## ZnPdMn2 (space group #123), under biaxial strain of +2.4% in the (001) plane, other dimensions fixed
PBE results
remark: not the ground state
net magnetic moment: 1.99 μB per atom

## Al7CrBi4O18 (space group #3)
PBE+U results
net magnetic moment: 0.10 μB per atom

## Co3Fe (space group P-6m2)
PBEsol results
net magnetic moment: 1.85 μB per atom

## CsCl-type TiCo
PBE results
net magnetic moment: 0.42 μB per atom

## PtCo2O4 (space group #74)
HSE03 results
remark: not the ground state
net magnetic moment: 0.86 μB per atom

## hexagonal Gd2O3, [1-100] axis strained uniaxially by -3%
HSE06+D3(BJ) results
net magnetic moment: 2.80 μB per atom

## IrRh4Fe5 (space group #83)
PBE results
net magnetic moment: 2.13 μB per atom

## NbTa2VO8 (space group #44)
r²SCAN results
net magnetic moment: 0.30 μB per atom

## VTiW2O8 (space group #71), +2.4% biaxial strain parallel to (001)
r²SCAN results
remark: not the ground state
net magnetic moment: 0.25 μB per atom

## tetragonal FeBiO3
r²SCAN results
net magnetic moment: 0.00 μB per atom
expt.: FeBiO3 (perovskite): saturation moment per atom 0.01 μB (in a saturating field, 5 K, weak ferromagnetism of canted antiferromagnet, epitaxial film, SQUID magnetometry)

## AlCo (space group #166)
PBEsol results
net magnetic moment: 0.37 μB per atom

## CoMn (space group #123), under biaxial strain of -3% in the (110) plane, other dimensions fixed
LDA (VWN) results
net magnetic moment: 0.13 μB per atom

## VSr2SO6 (space group #2)
r²SCAN results
net magnetic moment: 0.00 μB per atom

## orthorhombic CrVO4 (space group Cmcm), -1.5% uniaxial strain along [001]
PW91 results
net magnetic moment: 0.50 μB per atom

## fcc Fe (space group #225)
PBEsol results
net magnetic moment: 0.93 μB per atom
expt.: Fe (fcc, Fm-3m): saturation moment per atom 2.5 μB (film, metastable fcc, epitaxial, high-spin, lattice constant 3.65 A)

## Be3Ti (space group R-3m)
PBEsol results
net magnetic moment: 0.17 μB per atom